DFT results

CeFeI6 [P-31m] / r2SCAN+U+rVV10 / mean Bader basin volume V_Bader of Ce 20.0 Å^3 / mean Bader basin volume V_Bader of Fe 13.2 Å^3 / mean Bader basin volume V_Bader of I 47.2 Å^3
Cl6PdSe2 [C2/c] / r2SCAN+rVV10 / convex hull distance ΔE_hull 11 meV/atom / cohesive energy 2.50 eV/atom / density 3.35 g/cm³
Hf4Ni3P8 [P-4m2] / DFT-r2SCAN / atomic volume 14.8 Å³ per atom
As4GaSr4 [P4_2/nmc] / r2SCAN+rVV10 / occupied As 4p band center relative to the Fermi level -1.24 eV